First-principles data

crystal  symmetry  system  functional  result
hexagonal PbCdMg10  No. 189  -  DFT-PBEsol  cell parameter a 5.512 angstrom; cell parameter along the c axis 10.28 angstrom; ρ_calc 3.456 g/cm3; mean nearest-neighbour distance 3.125 angstrom; smallest interatomic separation 3.106 angstrom
NiFe  Pmma  (001) surface, 4.3 Å film  DFT-PBEsol  E_surf 2.39 J/m²
mohite (SnCu2S3)  -  (010)-oriented surface, 17.1 Å thick film  DFT-PBE  calculated lowest direct band-gap energy E_dir 0.151 eV
δ-TiH2  -  (111)-oriented surface, 15.3 Å thick film  DFT-PBE  E_surf 1.29 J/m²